| Formula | System | Functional | Remark | Energy relative to AbbA BcB stacking [meV per unit cell] | Interlayer spacing d (between the facing atomic planes) [angstrom] |
|---|---|---|---|---|---|
| a parallel bilayer of H-WTe2 on GaS midway between AbbA BcB and AbbA CaC stacking | sites lettered from the bottom, anions in capitals, strained to a common lattice | rev-vdW-DF2 | not checked against measurements; sensitive to the choice of valence shells | 7.81 | 3.433 |